Calculated properties

formula & space group & case & functional & remark & result \\
\hline
Al2Co & P4/mmm & Ge(Al), substitution level 1/16 & PBEsol & - & substitution energy 0.39 eV \\
LiNaK2Te2 & P-4m2 & - & SCAN & - & electron effective mass 0.25 m_e \\
SnRu6Hf5 & Immm & (001) surface, slab thickness = 6.8 Å & r²SCAN & - & density of states within about 0.2 eV of the Fermi level 0.688 states/eV per atom \\
Zn2HgPbTe4 & Pmm2 & neutral Te(i), 32-atom supercell, referenced to the pure elements & SevenNet-l3i5+D3(BJ) (machine-learned potential) & - & formation energy 0.51 eV \\
plutonium monosulfide (PuS) & Fm-3m & N(S), substitution level 1/16 & PBEsol & doubtful & substitution energy 1.59 eV \\
CoLa & P6_3/mmc & Au(Co), substitution level 1/16 & SevenNet-l3i5 (machine-learned potential) & - & substitution energy -1.13 eV \\
Y8Si3Te3Se & R-3m & neutral Te vacancy, 30-atom cell, from the pure elements & PBEsol & - & formation energy 3.78 eV \\
Cu4Ba3P4 & P-3m1 & Sr(Ba) (site 2 of 2), substitution level 1/9 & HSE06 & - & substitution energy -0.14 eV \\
SnPdScLi & F-43m & - & PBEsol & - & elastic constant C44 85.65 GPa; Poisson's ratio (Hill average) 0.264; longitudinal speed of sound in a polycrystal 5.083 km/s; transverse speed of sound in a polycrystal 2.877 km/s; elastic Debye temperature 372.5 K \\
SnVHf2Se8 & P2/m & freestanding sheet, 2L & r2SCAN+rVV10 & not the ground state & ionization potential 5.95 eV \\
hexagonal LaH3O3 & P6_3/m & (0001) surface, slab thickness = 3.8 Å & r2SCAN+D3(BJ)+SOC & - & electron affinity 1.09 eV \\
Ga2MoTa3C2 & P3m1 & (11-20) surface, slab thickness = 7.7 Å & HISS+SOC & - & work function 3.98 eV \\
SnAl2Si3O11 & P1 & - & SevenNet-l3i5+D3(BJ) (machine-learned potential) & - & volume 13.6 Å³/atom \\
L12-ordered PtFe3 & - & Bi(Pt), substitution level 1/8 & PBEsol & doubtful & net spin moment of the cell 62.58 μB \\
ordered PbSe0.75Te0.25 & P4/mmm & (110) surface, slab thickness = 12.4 Å & HSE06 & - & electron affinity 3.33 eV \\
chalcopyrite copper gallium sulfide & - & - & M06-HF & - & median energy of the optical transitions 13.39 eV \\
Al6Pt2CaSr & Amm2 & - & HSE06 & - & density of states within about 0.4 eV of the Fermi level 0.372 states/eV per atom; shear modulus (Hill average) 36.67 GPa; Young's modulus (Hill average) 95.64 GPa; highest zone-centre vibration of the computed cell 336.4 cm⁻¹; energy of mixing from SrPtAl3 and CaPtAl3 in the I4mm structure 1.998 meV/atom; Poisson's ratio (Hill average) 0.304 \\
zirconium dodecaboride (ZrB12) & Fm-3m & - & HSE06 & doubtful: it includes the strain energy of another functional's geometry & formation energy -0.22 eV/atom \\
IrYO4 & P2_1/c & - & SevenNet-0 (machine-learned potential) & - & lowest optical phonon at the zone centre (negative if imaginary) 55.15 cm⁻¹ \\
Ga3Al3P5As & P2 & neutral Ga-on-Al antisite (next to 4 P), 24-atom cell, from the pure elements & PET-OMAD-S (machine-learned potential) & - & formation energy 0.33 eV \\
WTa2B2 & - & (100) surface slab, thickness ≈ 12 Å, indices referred to the ordered cell, Mo substituted for the outermost Ta & HSE06 & - & calculated band gap 0.00 eV \\
Rh4Sc5La & P4/mmm & (110) surface, slab thickness = 9.1 Å & rMS-RPBEl & - & work function 3.47 eV \\
GaBN2 & P3m1 & (11-20) surface, slab thickness = 5.7 Å & HSE06 & - & calculated smallest direct gap 3.164 eV \\
Hf2Al2Ti2C5 & R-3m & neutral Hf(Al), 33-atom supercell, referenced to the pure elements & HSE06 & doubtful: it includes the strain energy of another functional's geometry & formation energy 0.61 eV \\